| crystal | system | method | remark | result |
|---|---|---|---|---|
| bare (111) slab of bixbyite-phase In2O3 | C atom (bonded to 3 H and C; C-C 1.51 Å) of intact adsorbed iPrOH, adsorbed at an areal density of 0.56/nm² | r²SCAN+rVV10 | - | shortest bond length C-H 1.09 Å; longest bond length C-H 1.10 Å; height above the adsorbate-free surface's top heavy atom 2.0 Å |
| clean GaN(10-10) | C atom (in C2H5; bonded to 3 H and C; 2.4 Å above the adsorbate-free surface's top heavy atom) of reacted AlEt3 (split into C2H5Al (on Ga and N) and 2 × C2H5 (on Ga)), adsorbed at an areal density of 1.01/nm² | r²SCAN+rVV10 | other products may be lower | shortest bond length C-H 1.09 Å; longest bond length C-H 1.10 Å; bond length C-C 1.53 Å |
| unpassivated germanium (100) in the p(2×2) tilted-dimer structure | C atom (bonded to 2 H, O and C; one of 4 alike) of intact adsorbed Si(OEt)4, adsorbed at an areal density of 0.78/nm² | r²SCAN+rVV10 | - | shortest bond length C-H 1.09 Å; longest bond length C-H 1.10 Å; bond length C-O 1.44 Å; bond length C-C 1.51 Å; height above the adsorbate-free surface's top heavy atom 3.3 Å |
| α-cristobalite SiO2(101) with 4.9 Q³ silanols/nm² | C atom (in C10H28GeO2SbSi2; bonded to 3 H and Si; one of 6 alike) of the adsorbed product of the step O-Ge(OEt)3* + Sb(SiMe3)3 → O-Ge(OEt)2(Sb(SiMe3)2)* + SiMe3(OEt) (earlier: Ge(OEt)4 binds at O-H and loses OEt as EtOH), adsorbed at an areal density of 0.61/nm² | r²SCAN+rVV10 | the product may have lower forms | shortest bond length C-H 1.09 Å; longest bond length C-H 1.10 Å; bond length C-Si 1.86 Å; height above the adsorbate-free surface's top heavy atom 2.4 Å |
| clean Pt(111) surface | C atom (bonded to 3 H and Si; one of 3 alike) of intact adsorbed SiMe3(NMe2), adsorbed at an areal density of 0.94/nm² | r²SCAN+rVV10 | - | shortest bond length C-H 1.09 Å; longest bond length C-H 1.10 Å; bond length C-Si 1.85 Å; height above the adsorbate-free surface's top heavy atom 3.3 Å |
| pristine monoclinic ZrO2(-111) | C atom (in C2H5; bonded to 3 H and C) of the adsorbed product of the step ZnEt* → Zn* + Et* (earlier: ZnEt2 dissociates at its bond to Et), adsorbed at an areal density of 0.75/nm² | r²SCAN+rVV10 | the product may have lower forms | shortest bond length C-H 1.09 Å; longest bond length C-H 1.11 Å; bond length C-C 1.52 Å; height above the adsorbate-free surface's top heavy atom 1.6 Å |
| clean Cu(111) surface | C atom (bonded to 3 H and N; one of 6 alike) of intact adsorbed Sb(NMe2)3, adsorbed at an areal density of 1.14/nm² | r²SCAN+rVV10 | - | shortest bond length C-H 1.09 Å; longest bond length C-H 1.10 Å; bond length C-N 1.46 Å; height above the adsorbate-free surface's top heavy atom 2.8 Å |
| amorphous Al2O3 with 7.2 OH groups/nm² | C atom (in C12H31MoN4; bonded to 3 H and N; C-N 1.46 Å; one of 3 alike) of reacted Mo(NtBu)2(NMe2)2 (turned into C12H31MoN4 (with H from the slab, on O)), adsorbed at an areal density of 0.45/nm² | r²SCAN+rVV10 | one small patch, and a learned potential made the glass; the surface is metastable, as it has a lower form; other products may be lower | shortest bond length C-H 1.09 Å; longest bond length C-H 1.10 Å; height above the adsorbate-free surface's top heavy atom 0.6 Å |